Simulation summary

Crystal & Case & Functional & Remark & Distance from Al to its nearest bonded Ni neighbour [Å] & Longest Al–Ni bond length [Å] & Smallest bonded Al–Al distance [Å] & Maximum Al–Al bond length [Å] & Al–F bond length to the adsorbate [Å] \\
\hline
clean NiAl(110) surface & surface Al atom (bonded to 6 Ni and 2 Al, and to F of the adsorbate; 0.2 Å above the adsorbate-free surface's top heavy atom) beside reacted CF3 (split into CF2 (on Ni) and F (on Al)), surface coverage 1.08 nm⁻² & r2SCAN+rVV10 & other products may be lower & 2.52 & 2.68 & 2.89 & 2.95 & 1.69 \\